Calculated properties

At the DFT-LDA level, the (110) face of intermetallic YSc4 (I4/m, no. 87) (t_film = 15.5 Å) shows a DOS near EF (about ±0.2 eV) of 2.041 states/eV per atom.
At the r²SCAN level, the (010) face of Ir2Si (iridium silicide) (Pnma, no. 62) (t_film = 8.0 Å) shows a computed electronic band gap of 0.0 eV.
According to HSE12, the (110) face of ordered Cd0.5Zn0.5O (Cmc2_1, no. 36) (t_film = 9.1 Å) (remark: doubtful: the cells may differ in a second way, such as a distortion that only some of them made, so their differences needn't come from the stated change) has a computed electronic band gap of 2.3 eV.
According to r²SCAN, Na2ThAg2Se4 (sodium thorium silver selenide) (C2/m, no. 12) has an average electron effective mass of 0.32 m0.
At the r2SCAN+rVV10 level, selenium on the tellurium site in palladium monotelluride (R-3m, no. 166) (sublattice concentration 1/14) shows a cell length a of 3.990 angstrom, a c of 19.50 angstrom, a doped-site bond distance d_avg, averaged over the 3 nearest neighbours of 2.479 angstrom and a relative change in volume per atom of -1.085 %.
At the GGA-PBEsol level, hafnium on the titanium site in cubic titanous fluoride (sublattice concentration 1/8) shows a DOS near EF (about ±0.4 eV) of 0.523 states/eV per atom, a spin polarisation of the electronic states near the Fermi level of 94.05 %, a total magnetization of the cell of 8 Bohr magnetons and a largest local magnetic moment (spin contribution) of 0.913 Bohr magnetons.
According to r2SCAN+D3(BJ)-ATM, the (010) face of SnPtO4 (tin platinum oxide) (Cmmm, no. 65) (t_film = 13.2 Å) has an E_surf of 1.4 J m⁻².
At the r²SCAN level, Cd4S3Te3Zn2 (P1, no. 1) shows a cell length a of 4.281 angstrom, a b-axis lattice constant of 7.501 angstrom and a c of 11.26 angstrom.
According to PET-OMat-S (machine-learned potential), the (101) face of intermetallic Au2Sn (I4/mmm, no. 139) (t_film = 13.6 Å) has an E_surf of 0.6 J m⁻².
According to PET-OMat-S (machine-learned potential), a neutral missing aluminum atom in ordered Sc0.5Al0.5N (Pmc2_1, no. 26) (supercell size: 32 atoms, reference: pure elements) (remark: doubtful: it relaxed to a cell whose proportions differ from the given one's by over 8%) has a ΔEf of 7.8 eV.
According to AM05, SrLaRu2Ge2 (P4mm) has a DOS near EF (about ±0.4 eV) of 0.656 states/eV per atom.
According to r²SCAN, the (110) face of intermetallic Pd2Al (I4/mmm, no. 139) (t_film = 14.5 Å) has an E_surf of 1.5 J m⁻².